Relaxed structures from a DFT study of these cases:
- a 2-atom Nb cluster on TiN(111), with a full layer of O in the places of the next N
- a single Nb adatom on TiN(111), with a full layer of O in the places of the next N
- a 3-atom Nb cluster on TiN(111), with a full layer of O in the places of the next N
- a 4-atom Nb cluster on TiN(111), with a full layer of O in the places of the next N
- a 5-atom Nb cluster on TiN(111), with a full layer of O in the places of the next N
- a 6-atom Nb cluster on TiN(111), with a full layer of O in the places of the next N

They can include metastable forms and reference structures, such as a clean host or a free molecule. Learned potentials proposed many of the starting structures, and made any amorphous part.

A slab (N36Nb5O24Ti48), relaxed in RPBE with the first 48 atoms held:
113
Lattice="10.3475 0 0 -5.1737 8.9612 0 0 0 27.7" pbc="T T F"
O 1.725 0 2
O 6.898 0 2
O -0.862 1.494 2
O 4.311 1.494 2
O 1.725 2.987 2
O 6.898 2.987 2
O -0.862 4.481 2
O 4.311 4.481 2
O -3.449 5.974 2
O 1.725 5.974 2
O -0.862 7.468 2
O 4.311 7.468 2
Ti 3.449 0 2.95
Ti 8.623 0 2.95
Ti 0.862 1.494 2.95
Ti 6.036 1.494 2.95
Ti -1.725 2.987 2.95
Ti 3.449 2.987 2.95
Ti 0.862 4.481 2.95
Ti 6.036 4.481 2.95
Ti -1.725 5.974 2.95
Ti 3.449 5.974 2.95
Ti -4.312 7.468 2.95
Ti 0.862 7.468 2.95
N 0 0 4.17
N 5.174 0 4.17
N 2.587 1.494 4.17
N 7.761 1.494 4.17
N 0 2.987 4.17
N 5.174 2.987 4.17
N -2.587 4.481 4.17
N 2.587 4.481 4.17
N 0 5.974 4.17
N 5.174 5.974 4.17
N -2.587 7.468 4.17
N 2.587 7.468 4.17
Ti 1.725 0 5.389
Ti 6.898 0 5.389
Ti -0.862 1.494 5.389
Ti 4.311 1.494 5.389
Ti 1.725 2.987 5.389
Ti 6.898 2.987 5.389
Ti -0.862 4.481 5.389
Ti 4.311 4.481 5.389
Ti -3.449 5.974 5.389
Ti 1.725 5.974 5.389
Ti -0.862 7.468 5.389
Ti 4.311 7.468 5.389
N 0.858 1.495 6.642
N 6.037 1.496 6.646
N 3.447 2.991 6.644
N 0.858 4.475 6.639
N 6.034 4.483 6.645
N -1.729 5.972 6.642
N 3.46 5.97 6.639
N -4.31 7.467 6.644
N 0.864 7.461 6.646
N -1.726 8.959 6.645
N 3.461 8.958 6.649
N 8.622 2.986 6.651
Ti 2.583 1.49 7.875
Ti 7.763 1.474 7.867
Ti 0.002 2.981 7.899
Ti 5.174 2.98 7.879
Ti 2.575 4.504 7.892
Ti 7.758 4.479 7.901
Ti -0.014 5.962 7.88
Ti 5.18 5.977 7.906
Ti -2.586 7.458 7.894
Ti 2.597 7.453 7.852
Ti -5.144 8.958 7.919
Ti 0.001 8.957 7.862
N 1.718 0 9.137
N 6.908 0.006 9.125
N -0.85 1.487 9.138
N 4.323 1.496 9.134
N 1.734 2.974 9.135
N 6.898 2.985 9.127
N -0.864 4.477 9.133
N 4.305 4.5 9.131
N 1.731 5.965 9.117
N 6.894 5.978 9.146
N -0.876 7.439 9.12
N 4.305 7.474 9.154
Ti 0.883 7.414 10.226
Ti -1.684 2.992 10.323
Ti 3.419 3.029 10.331
Ti 6.012 4.527 10.334
Ti -1.778 8.942 10.256
Ti 0.865 1.484 10.403
Ti 6.054 1.576 10.397
Ti 0.862 4.441 10.363
Ti -1.769 5.925 10.379
Ti 3.449 5.981 10.409
Ti 6.032 7.471 10.4
Ti 3.477 8.958 10.367
O 0.003 2.978 11.4
O 2.558 4.504 11.378
O 5.161 6.003 11.399
O 0.041 8.926 11.364
O -5.149 8.96 11.399
O 2.676 1.506 11.469
O 7.705 4.426 11.543
O -0.004 5.919 11.46
O 2.503 7.518 11.504
O 7.864 1.383 11.611
O 5.043 3.195 11.604
O -2.496 7.497 11.574
Nb 6.76 2.666 12.619
Nb 4.481 1.266 12.846
Nb 1.141 8.396 13.106
Nb -0.032 6.189 13.53
Nb -1.69 7.794 13.56

A slab (N36Nb5O24Ti48), relaxed in PBEsol with the first 48 atoms held:
113
Lattice="10.3475 0 0 -5.1737 8.9612 0 0 0 27.7" pbc="T T F"
O 1.725 0 2
O 6.898 0 2
O -0.862 1.494 2
O 4.311 1.494 2
O 1.725 2.987 2
O 6.898 2.987 2
O -0.862 4.481 2
O 4.311 4.481 2
O -3.449 5.974 2
O 1.725 5.974 2
O -0.862 7.468 2
O 4.311 7.468 2
Ti 3.449 0 2.95
Ti 8.623 0 2.95
Ti 0.862 1.494 2.95
Ti 6.036 1.494 2.95
Ti -1.725 2.987 2.95
Ti 3.449 2.987 2.95
Ti 0.862 4.481 2.95
Ti 6.036 4.481 2.95
Ti -1.725 5.974 2.95
Ti 3.449 5.974 2.95
Ti -4.312 7.468 2.95
Ti 0.862 7.468 2.95
N 0 0 4.17
N 5.174 0 4.17
N 2.587 1.494 4.17
N 7.761 1.494 4.17
N 0 2.987 4.17
N 5.174 2.987 4.17
N -2.587 4.481 4.17
N 2.587 4.481 4.17
N 0 5.974 4.17
N 5.174 5.974 4.17
N -2.587 7.468 4.17
N 2.587 7.468 4.17
Ti 1.725 0 5.389
Ti 6.898 0 5.389
Ti -0.862 1.494 5.389
Ti 4.311 1.494 5.389
Ti 1.725 2.987 5.389
Ti 6.898 2.987 5.389
Ti -0.862 4.481 5.389
Ti 4.311 4.481 5.389
Ti -3.449 5.974 5.389
Ti 1.725 5.974 5.389
Ti -0.862 7.468 5.389
Ti 4.311 7.468 5.389
N 0.856 1.495 6.597
N 6.037 1.496 6.602
N 3.445 2.99 6.598
N 8.621 2.987 6.603
N 0.856 4.473 6.591
N 6.034 4.485 6.597
N -1.729 5.975 6.6
N 3.461 5.969 6.593
N -4.309 7.467 6.599
N 0.864 7.463 6.601
N -1.725 8.959 6.602
N 3.461 8.958 6.604
Ti 2.578 1.49 7.8
Ti 7.767 1.477 7.789
Ti 0 2.983 7.82
Ti 5.173 2.988 7.795
Ti 2.57 4.504 7.808
Ti 7.757 4.481 7.823
Ti -0.01 5.961 7.796
Ti 5.181 5.981 7.826
Ti -2.588 7.459 7.821
Ti 2.6 7.453 7.779
Ti -5.147 8.955 7.836
Ti 0.001 8.955 7.785
N 6.91 0.007 9.016
N -0.845 1.486 9.026
N 4.316 1.5 9.024
N 1.736 2.976 9.025
N 6.901 2.993 9.007
N -0.867 4.477 9.025
N 4.302 4.503 9.023
N 1.731 5.96 9.006
N 6.889 5.971 9.045
N -0.88 7.434 9.018
N 4.307 7.474 9.045
N -3.452 8.957 9.033
Ti 0.883 7.403 10.094
Ti -1.771 8.947 10.147
Ti 6.049 1.58 10.227
Ti -1.681 2.983 10.196
Ti 3.416 3.041 10.204
Ti 0.866 4.431 10.22
Ti 6.002 4.513 10.219
Ti -1.78 5.908 10.248
Ti 3.484 8.96 10.23
Ti 0.871 1.48 10.254
Ti 3.446 5.982 10.263
Ti 6.025 7.474 10.259
O 0.018 0 11.231
O -0.003 2.977 11.226
O 2.555 4.507 11.213
O 5.161 5.997 11.228
O 0.068 8.93 11.157
O 2.645 1.527 11.311
O -0.002 5.913 11.27
O 2.506 7.524 11.344
O 7.852 1.384 11.419
O 7.712 4.43 11.388
O -2.502 7.49 11.405
O 5.021 3.208 11.459
Nb 6.778 2.705 12.369
Nb 4.448 1.284 12.536
Nb 1.164 8.426 12.838
Nb 0.001 6.254 13.269
Nb -1.657 7.848 13.291

A slab (N36Nb5O24Ti48), relaxed in RPBE with the first 48 atoms held:
113
Lattice="10.3475 0 0 -5.1737 8.9612 0 0 0 27.7" pbc="T T F"
O 1.725 0 2
O 6.898 0 2
O -0.862 1.494 2
O 4.311 1.494 2
O 1.725 2.987 2
O 6.898 2.987 2
O -0.862 4.481 2
O 4.311 4.481 2
O -3.449 5.974 2
O 1.725 5.974 2
O -0.862 7.468 2
O 4.311 7.468 2
Ti 3.449 0 2.95
Ti 8.623 0 2.95
Ti 0.862 1.494 2.95
Ti 6.036 1.494 2.95
Ti -1.725 2.987 2.95
Ti 3.449 2.987 2.95
Ti 0.862 4.481 2.95
Ti 6.036 4.481 2.95
Ti -1.725 5.974 2.95
Ti 3.449 5.974 2.95
Ti -4.312 7.468 2.95
Ti 0.862 7.468 2.95
N 0 0 4.17
N 5.174 0 4.17
N 2.587 1.494 4.17
N 7.761 1.494 4.17
N 0 2.987 4.17
N 5.174 2.987 4.17
N -2.587 4.481 4.17
N 2.587 4.481 4.17
N 0 5.974 4.17
N 5.174 5.974 4.17
N -2.587 7.468 4.17
N 2.587 7.468 4.17
Ti 1.725 0 5.389
Ti 6.898 0 5.389
Ti -0.862 1.494 5.389
Ti 4.311 1.494 5.389
Ti 1.725 2.987 5.389
Ti 6.898 2.987 5.389
Ti -0.862 4.481 5.389
Ti 4.311 4.481 5.389
Ti -3.449 5.974 5.389
Ti 1.725 5.974 5.389
Ti -0.862 7.468 5.389
Ti 4.311 7.468 5.389
N 8.628 0.009 6.649
N 0.857 1.494 6.647
N 6.042 1.495 6.645
N 3.444 2.977 6.64
N 0.846 4.481 6.642
N 6.045 4.481 6.643
N 3.444 5.984 6.64
N -4.305 7.466 6.645
N 0.857 7.468 6.647
N -1.719 8.952 6.649
N -1.721 2.99 6.654
N -1.721 5.971 6.654
Ti 2.574 4.481 7.834
Ti 5.191 0.018 7.89
Ti 2.579 1.464 7.891
Ti 7.759 1.502 7.911
Ti 0.004 2.987 7.914
Ti 5.171 2.993 7.858
Ti -2.584 4.481 7.902
Ti 0.004 5.974 7.914
Ti 5.171 5.968 7.858
Ti -2.589 7.46 7.911
Ti 2.579 7.497 7.891
Ti -5.156 8.943 7.89
N 1.73 0.018 9.145
N 4.306 1.47 9.119
N 1.717 2.987 9.117
N 6.898 2.985 9.123
N 4.315 4.481 9.085
N -3.45 5.977 9.123
N 1.718 5.974 9.117
N 4.306 7.492 9.119
N 1.73 8.944 9.145
N -0.872 1.515 9.174
N -0.85 4.481 9.152
N -0.872 7.447 9.174
Ti 3.406 2.977 10.225
Ti 3.406 5.984 10.224
Ti 6.033 1.42 10.284
Ti 6.048 4.481 10.283
Ti -4.314 7.542 10.284
Ti 8.605 0.032 10.411
Ti 0.867 1.476 10.428
Ti -1.704 3.058 10.437
Ti 0.86 4.481 10.394
Ti -1.704 5.903 10.437
Ti 0.867 7.485 10.428
Ti -1.742 8.929 10.411
O 5.181 0.005 11.4
O 2.623 1.543 11.446
O 0.065 2.974 11.389
O 0.065 5.988 11.389
O 2.624 7.418 11.446
O -5.166 8.957 11.4
O 5.098 2.979 11.529
O 2.649 4.481 11.487
O 5.099 5.983 11.529
O 7.751 1.518 11.559
O -2.596 7.444 11.559
O -2.009 4.481 12.325
Nb 6.822 3.153 12.647
Nb 6.822 5.809 12.648
Nb 3.813 3.276 13.185
Nb 3.814 5.687 13.185
Nb 5.533 4.482 14.706

A slab (N36Nb5O24Ti48), relaxed in PBEsol with the first 48 atoms held:
113
Lattice="10.3475 0 0 -5.1737 8.9612 0 0 0 27.7" pbc="T T F"
O 1.725 0 2
O 6.898 0 2
O -0.862 1.494 2
O 4.311 1.494 2
O 1.725 2.987 2
O 6.898 2.987 2
O -0.862 4.481 2
O 4.311 4.481 2
O -3.449 5.974 2
O 1.725 5.974 2
O -0.862 7.468 2
O 4.311 7.468 2
Ti 3.449 0 2.95
Ti 8.623 0 2.95
Ti 0.862 1.494 2.95
Ti 6.036 1.494 2.95
Ti -1.725 2.987 2.95
Ti 3.449 2.987 2.95
Ti 0.862 4.481 2.95
Ti 6.036 4.481 2.95
Ti -1.725 5.974 2.95
Ti 3.449 5.974 2.95
Ti -4.312 7.468 2.95
Ti 0.862 7.468 2.95
N 0 0 4.17
N 5.174 0 4.17
N 2.587 1.494 4.17
N 7.761 1.494 4.17
N 0 2.987 4.17
N 5.174 2.987 4.17
N -2.587 4.481 4.17
N 2.587 4.481 4.17
N 0 5.974 4.17
N 5.174 5.974 4.17
N -2.587 7.468 4.17
N 2.587 7.468 4.17
Ti 1.725 0 5.389
Ti 6.898 0 5.389
Ti -0.862 1.494 5.389
Ti 4.311 1.494 5.389
Ti 1.725 2.987 5.389
Ti 6.898 2.987 5.389
Ti -0.862 4.481 5.389
Ti 4.311 4.481 5.389
Ti -3.449 5.974 5.389
Ti 1.725 5.974 5.389
Ti -0.862 7.468 5.389
Ti 4.311 7.468 5.389
N 8.63 0.002 6.603
N 0.857 1.49 6.599
N 6.039 1.49 6.602
N -1.723 2.986 6.606
N 3.445 2.978 6.597
N 0.845 4.481 6.59
N 6.044 4.481 6.597
N -1.723 5.975 6.606
N 3.445 5.983 6.597
N -4.309 7.471 6.602
N 0.857 7.472 6.6
N -1.717 8.959 6.603
Ti 5.181 0.002 7.841
Ti 2.577 1.471 7.813
Ti 7.758 1.487 7.819
Ti 0.014 2.986 7.82
Ti 5.176 2.989 7.78
Ti 2.567 4.481 7.76
Ti 7.756 4.481 7.82
Ti 0.014 5.975 7.82
Ti 5.176 5.972 7.78
Ti -2.589 7.474 7.819
Ti 2.577 7.49 7.813
Ti -5.166 8.96 7.841
N 1.736 0.021 9.041
N 4.299 1.475 9.012
N 1.703 2.985 9.006
N 6.902 2.987 9.027
N -0.85 4.481 9.025
N 4.333 4.481 8.984
N -3.445 5.975 9.027
N 1.702 5.977 9.006
N 4.299 7.486 9.012
N 1.736 8.94 9.041
N -0.865 1.498 9.056
N -0.865 7.464 9.056
Ti 3.39 2.983 10.076
Ti 3.391 5.978 10.075
Ti 6.028 1.418 10.159
Ti -1.672 2.991 10.223
Ti 0.849 4.481 10.245
Ti 6.088 4.481 10.223
Ti -1.672 5.97 10.223
Ti -4.319 7.544 10.159
Ti 8.592 0.015 10.29
Ti 0.862 1.476 10.288
Ti 0.862 7.485 10.288
Ti -1.756 8.946 10.29
O 5.173 0.011 11.237
O 0.034 2.987 11.229
O 0.034 5.974 11.229
O 5.173 8.95 11.237
O 2.62 1.567 11.299
O 5.037 3.003 11.315
O 2.636 4.481 11.329
O 5.038 5.959 11.314
O 2.621 7.393 11.301
O 7.753 1.502 11.399
O -2.594 7.46 11.398
O -2.331 4.48 11.551
Nb 6.714 3.094 12.406
Nb 6.714 5.867 12.406
Nb 3.78 3.282 12.936
Nb 3.777 5.686 12.932
Nb 5.567 4.484 14.392

A slab (N36Nb6O24Ti48, net moment 0.1 μB), relaxed in r2SCAN+rVV10 with the first 48 atoms held:
114
Lattice="10.3475 0 0 -5.1737 8.9612 0 0 0 27.7" pbc="T T F"
O 1.725 0 2
O 6.898 0 2
O -0.862 1.494 2
O 4.311 1.494 2
O 1.725 2.987 2
O 6.898 2.987 2
O -0.862 4.481 2
O 4.311 4.481 2
O -3.449 5.974 2
O 1.725 5.974 2
O -0.862 7.468 2
O 4.311 7.468 2
Ti 3.449 0 2.95
Ti 8.623 0 2.95
Ti 0.862 1.494 2.95
Ti 6.036 1.494 2.95
Ti -1.725 2.987 2.95
Ti 3.449 2.987 2.95
Ti 0.862 4.481 2.95
Ti 6.036 4.481 2.95
Ti -1.725 5.974 2.95
Ti 3.449 5.974 2.95
Ti -4.312 7.468 2.95
Ti 0.862 7.468 2.95
N 0 0 4.17
N 5.174 0 4.17
N 2.587 1.494 4.17
N 7.761 1.494 4.17
N 0 2.987 4.17
N 5.174 2.987 4.17
N -2.587 4.481 4.17
N 2.587 4.481 4.17
N 0 5.974 4.17
N 5.174 5.974 4.17
N -2.587 7.468 4.17
N 2.587 7.468 4.17
Ti 1.725 0 5.389
Ti 6.898 0 5.389
Ti -0.862 1.494 5.389
Ti 4.311 1.494 5.389
Ti 1.725 2.987 5.389
Ti 6.898 2.987 5.389
Ti -0.862 4.481 5.389
Ti 4.311 4.481 5.389
Ti -3.449 5.974 5.389
Ti 1.725 5.974 5.389
Ti -0.862 7.468 5.389
Ti 4.311 7.468 5.389
N 3.458 0.004 6.613
N 0.863 1.488 6.611
N 6.038 1.492 6.617
N 3.451 2.989 6.614
N 8.618 2.985 6.609
N 0.865 4.484 6.61
N 6.03 4.487 6.611
N -1.726 5.981 6.608
N 3.445 5.976 6.619
N 0.868 7.471 6.615
N 6.029 7.465 6.618
N 3.445 8.954 6.62
Ti 10.342 0.007 7.836
Ti 2.579 1.494 7.825
Ti 7.769 1.489 7.839
Ti 0.002 2.985 7.819
Ti -2.59 4.489 7.815
Ti -0.004 5.982 7.833
Ti -2.594 7.481 7.836
Ti 5.181 2.991 7.851
Ti 2.585 4.475 7.85
Ti 5.159 5.972 7.859
Ti 2.586 7.463 7.881
Ti 0.013 8.958 7.857
N -0.871 4.5 9.027
N 6.904 0.007 9.096
N 4.327 1.49 9.067
N 9.483 1.475 9.054
N 1.727 2.98 9.052
N 6.886 2.987 9.054
N 4.292 4.492 9.071
N 1.731 5.985 9.078
N 6.886 5.979 9.058
N -0.841 7.462 9.055
N 4.308 7.467 9.101
N -3.444 8.945 9.052
Ti 8.608 3 10.134
Ti 0.877 1.46 10.173
Ti 3.498 2.996 10.246
Ti 0.86 4.511 10.175
Ti -1.737 6.024 10.229
Ti -1.679 8.911 10.239
Ti 6.053 1.488 10.325
Ti 5.975 4.479 10.261
Ti 3.445 5.964 10.331
Ti 6.036 7.45 10.299
Ti 0.88 7.483 10.312
Ti 3.425 8.94 10.309
O 5.17 0.005 11.294
O 2.632 1.431 11.289
O -0.007 2.979 11.288
O 5.184 2.985 11.279
O 7.717 4.522 11.284
O 5.183 5.972 11.298
O -2.593 7.482 11.275
O 2.586 7.46 11.307
O 0.029 0.04 11.412
O 7.858 1.577 11.401
O 2.487 4.375 11.394
O -0.033 5.926 11.396
Nb -1.298 2.582 13.018
Nb 1.286 3.397 13.013
Nb 2.518 1.218 13.319
Nb -2.53 4.764 13.315
Nb 0.264 0.672 13.43
Nb -0.274 5.304 13.415

A slab (N36Nb6O24Ti48, net moment 0.1 μB), relaxed in r2SCAN+rVV10 with the first 48 atoms held:
114
Lattice="10.3475 0 0 -5.1737 8.9612 0 0 0 27.7" pbc="T T F"
O 1.725 0 2
O 6.898 0 2
O -0.862 1.494 2
O 4.311 1.494 2
O 1.725 2.987 2
O 6.898 2.987 2
O -0.862 4.481 2
O 4.311 4.481 2
O -3.449 5.974 2
O 1.725 5.974 2
O -0.862 7.468 2
O 4.311 7.468 2
Ti 3.449 0 2.95
Ti 8.623 0 2.95
Ti 0.862 1.494 2.95
Ti 6.036 1.494 2.95
Ti -1.725 2.987 2.95
Ti 3.449 2.987 2.95
Ti 0.862 4.481 2.95
Ti 6.036 4.481 2.95
Ti -1.725 5.974 2.95
Ti 3.449 5.974 2.95
Ti -4.312 7.468 2.95
Ti 0.862 7.468 2.95
N 0 0 4.17
N 5.174 0 4.17
N 2.587 1.494 4.17
N 7.761 1.494 4.17
N 0 2.987 4.17
N 5.174 2.987 4.17
N -2.587 4.481 4.17
N 2.587 4.481 4.17
N 0 5.974 4.17
N 5.174 5.974 4.17
N -2.587 7.468 4.17
N 2.587 7.468 4.17
Ti 1.725 0 5.389
Ti 6.898 0 5.389
Ti -0.862 1.494 5.389
Ti 4.311 1.494 5.389
Ti 1.725 2.987 5.389
Ti 6.898 2.987 5.389
Ti -0.862 4.481 5.389
Ti 4.311 4.481 5.389
Ti -3.449 5.974 5.389
Ti 1.725 5.974 5.389
Ti -0.862 7.468 5.389
Ti 4.311 7.468 5.389
N 8.622 0.001 6.616
N 0.864 1.487 6.612
N 6.037 1.488 6.62
N 3.46 2.985 6.611
N 8.608 2.991 6.606
N 0.862 4.483 6.607
N 6.03 4.486 6.625
N -1.737 5.976 6.613
N 3.455 5.974 6.615
N 0.868 7.465 6.606
N 6.033 7.468 6.616
N -1.724 8.954 6.619
Ti 2.598 1.498 7.816
Ti 7.769 1.505 7.845
Ti -0.02 2.976 7.799
Ti 5.181 2.983 7.844
Ti 2.596 4.464 7.814
Ti -0.02 5.986 7.82
Ti 2.593 7.465 7.849
Ti 0.004 8.935 7.824
Ti 7.755 4.473 7.856
Ti 5.169 5.988 7.866
Ti -2.602 7.469 7.871
Ti 5.17 8.955 7.856
N 9.476 1.49 9.049
N 1.748 2.979 9.033
N -0.872 4.487 9.037
N 1.722 6 9.033
N 6.883 0.001 9.071
N 4.296 1.491 9.074
N 6.89 2.981 9.056
N 4.306 4.471 9.084
N -3.448 5.984 9.087
N -0.852 7.465 9.071
N 4.324 7.473 9.079
N -3.448 8.934 9.068
Ti 0.877 1.46 10.135
Ti 0.854 4.523 10.102
Ti 5.993 1.492 10.248
Ti 8.606 2.987 10.185
Ti 6.077 4.489 10.239
Ti 3.434 6.041 10.241
Ti -1.717 6.02 10.29
Ti 6.008 7.426 10.341
Ti 0.834 7.474 10.339
Ti -1.714 8.908 10.271
Ti 3.445 8.919 10.261
Ti 3.462 3.019 10.364
O 7.728 1.497 11.324
O 0.064 2.977 11.288
O 0.023 5.914 11.3
O -2.595 7.457 11.293
O 2.565 7.471 11.278
O -0.001 8.96 11.28
O -0.029 0.134 11.418
O 2.568 1.45 11.353
O 5.273 2.905 11.444
O -2.527 4.476 11.4
O 2.44 4.62 11.394
O 5.123 5.915 11.43
Nb 4.141 4.169 12.513
Nb -0.171 1.683 12.98
Nb 0.983 3.974 12.964
Nb 2.614 2.126 13.28
Nb 7.608 1.894 13.359
Nb -1.966 4.032 13.352

A slab (N36Nb6O24Ti48), relaxed in r2SCAN+rVV10 with the first 48 atoms held:
114
Lattice="10.3475 0 0 -5.1737 8.9612 0 0 0 27.7" pbc="T T F"
O 1.725 0 2
O 6.898 0 2
O -0.862 1.494 2
O 4.311 1.494 2
O 1.725 2.987 2
O 6.898 2.987 2
O -0.862 4.481 2
O 4.311 4.481 2
O -3.449 5.974 2
O 1.725 5.974 2
O -0.862 7.468 2
O 4.311 7.468 2
Ti 3.449 0 2.95
Ti 8.623 0 2.95
Ti 0.862 1.494 2.95
Ti 6.036 1.494 2.95
Ti -1.725 2.987 2.95
Ti 3.449 2.987 2.95
Ti 0.862 4.481 2.95
Ti 6.036 4.481 2.95
Ti -1.725 5.974 2.95
Ti 3.449 5.974 2.95
Ti -4.312 7.468 2.95
Ti 0.862 7.468 2.95
N 0 0 4.17
N 5.174 0 4.17
N 2.587 1.494 4.17
N 7.761 1.494 4.17
N 0 2.987 4.17
N 5.174 2.987 4.17
N -2.587 4.481 4.17
N 2.587 4.481 4.17
N 0 5.974 4.17
N 5.174 5.974 4.17
N -2.587 7.468 4.17
N 2.587 7.468 4.17
Ti 1.725 0 5.389
Ti 6.898 0 5.389
Ti -0.862 1.494 5.389
Ti 4.311 1.494 5.389
Ti 1.725 2.987 5.389
Ti 6.898 2.987 5.389
Ti -0.862 4.481 5.389
Ti 4.311 4.481 5.389
Ti -3.449 5.974 5.389
Ti 1.725 5.974 5.389
Ti -0.862 7.468 5.389
Ti 4.311 7.468 5.389
N 3.45 0.002 6.615
N 8.625 0.001 6.612
N 0.87 1.492 6.614
N 6.032 1.503 6.615
N -1.725 2.995 6.613
N 3.448 2.978 6.613
N 0.858 4.47 6.616
N 6.044 4.482 6.614
N -1.724 5.971 6.615
N 3.451 5.972 6.612
N -4.303 7.467 6.615
N 0.854 7.467 6.61
Ti 5.187 0.004 7.822
Ti 7.766 1.495 7.815
Ti 2.592 4.476 7.817
Ti 0.013 5.968 7.821
Ti 5.175 5.974 7.825
Ti 2.577 7.465 7.802
Ti -5.173 8.959 7.824
Ti 2.591 1.487 7.86
Ti -0.013 2.954 7.854
Ti 5.161 3.017 7.854
Ti -2.583 4.484 7.86
Ti -2.564 7.467 7.866
N 4.342 7.467 9.035
N 1.718 0.01 9.069
N 6.893 0.001 9.05
N -0.851 1.503 9.062
N 4.304 1.517 9.054
N 1.724 2.981 9.079
N 6.898 2.99 9.079
N -0.87 4.455 9.054
N 4.323 4.468 9.062
N 1.719 5.971 9.051
N 6.892 5.963 9.069
N -0.856 7.467 9.06
Ti 8.666 0.046 10.146
Ti 3.492 5.925 10.147
Ti 3.437 0.052 10.239
Ti 6.003 1.552 10.24
Ti 0.829 4.421 10.239
Ti -1.737 5.919 10.239
Ti 0.784 7.466 10.221
Ti 0.869 1.463 10.335
Ti 3.442 3.002 10.325
Ti 8.615 2.972 10.326
Ti 6.04 4.51 10.332
Ti -4.194 7.468 10.296
O 2.587 1.5 11.28
O -0.008 2.953 11.267
O 5.167 3.019 11.266
O 7.762 4.471 11.28
O 5.132 6.062 11.346
O 2.648 7.467 11.269
O 5.131 8.872 11.345
O 5.204 0.142 11.445
O 7.722 1.425 11.378
O 2.548 4.545 11.378
O 0.027 5.829 11.444
O -2.528 7.466 11.437
Nb -0.599 7.467 12.506
Nb 1.877 6.085 12.823
Nb 1.877 8.848 12.826
Nb 4.068 7.465 12.918
Nb 0.495 7.468 14.943
Nb 2.721 7.461 15.14

A slab (N36Nb6O24Ti48, net moment 0.1 μB), relaxed in RPBE with the first 48 atoms held:
114
Lattice="10.3475 0 0 -5.1737 8.9612 0 0 0 27.7" pbc="T T F"
O 1.725 0 2
O 6.898 0 2
O -0.862 1.494 2
O 4.311 1.494 2
O 1.725 2.987 2
O 6.898 2.987 2
O -0.862 4.481 2
O 4.311 4.481 2
O -3.449 5.974 2
O 1.725 5.974 2
O -0.862 7.468 2
O 4.311 7.468 2
Ti 3.449 0 2.95
Ti 8.623 0 2.95
Ti 0.862 1.494 2.95
Ti 6.036 1.494 2.95
Ti -1.725 2.987 2.95
Ti 3.449 2.987 2.95
Ti 0.862 4.481 2.95
Ti 6.036 4.481 2.95
Ti -1.725 5.974 2.95
Ti 3.449 5.974 2.95
Ti -4.312 7.468 2.95
Ti 0.862 7.468 2.95
N 0 0 4.17
N 5.174 0 4.17
N 2.587 1.494 4.17
N 7.761 1.494 4.17
N 0 2.987 4.17
N 5.174 2.987 4.17
N -2.587 4.481 4.17
N 2.587 4.481 4.17
N 0 5.974 4.17
N 5.174 5.974 4.17
N -2.587 7.468 4.17
N 2.587 7.468 4.17
Ti 1.725 0 5.389
Ti 6.898 0 5.389
Ti -0.862 1.494 5.389
Ti 4.311 1.494 5.389
Ti 1.725 2.987 5.389
Ti 6.898 2.987 5.389
Ti -0.862 4.481 5.389
Ti 4.311 4.481 5.389
Ti -3.449 5.974 5.389
Ti 1.725 5.974 5.389
Ti -0.862 7.468 5.389
Ti 4.311 7.468 5.389
N 3.458 0.004 6.645
N 0.862 1.489 6.644
N 6.039 1.492 6.649
N 3.45 2.989 6.647
N 8.619 2.985 6.643
N 0.864 4.483 6.643
N 6.031 4.487 6.644
N -1.726 5.98 6.641
N 0.867 7.47 6.647
N 6.029 7.466 6.65
N 3.445 5.975 6.651
N 3.445 8.954 6.652
Ti 10.341 0.007 7.889
Ti 2.58 1.496 7.879
Ti 7.771 1.49 7.894
Ti 0.001 2.986 7.879
Ti 5.181 2.989 7.902
Ti -2.588 4.487 7.87
Ti 2.583 4.474 7.903
Ti -0.004 5.978 7.887
Ti 5.16 5.972 7.91
Ti -2.594 7.481 7.891
Ti 2.585 7.462 7.933
Ti 0.012 8.958 7.909
N 4.327 1.49 9.14
N 9.481 1.479 9.131
N 1.726 2.981 9.128
N 6.891 2.987 9.129
N -0.871 4.497 9.107
N 4.292 4.49 9.143
N 6.887 5.979 9.13
N -0.842 7.462 9.129
N -3.444 8.947 9.123
N 6.905 0.005 9.17
N 1.729 5.982 9.153
N 4.308 7.466 9.173
Ti 8.607 2.996 10.241
Ti 0.876 1.454 10.261
Ti 3.493 2.996 10.336
Ti 0.862 4.512 10.277
Ti 5.977 4.481 10.348
Ti -1.735 6.02 10.324
Ti -1.679 8.915 10.331
Ti 6.049 1.49 10.411
Ti 3.447 5.97 10.418
Ti 0.882 7.484 10.404
Ti 6.038 7.451 10.388
Ti 3.431 8.943 10.401
O 5.174 0.004 11.416
O 2.627 1.429 11.433
O 0.001 2.974 11.442
O 5.179 2.986 11.399
O 7.708 4.529 11.428
O 5.178 5.973 11.418
O -2.591 7.48 11.39
O 2.588 7.463 11.43
O 7.854 1.572 11.538
O 2.493 4.38 11.528
O -0.037 5.923 11.543
O 0.04 0.046 11.56
Nb -1.304 2.577 13.189
Nb 1.294 3.41 13.189
Nb 2.553 1.237 13.487
Nb -2.563 4.756 13.48
Nb 0.295 0.662 13.613
Nb -0.301 5.32 13.595
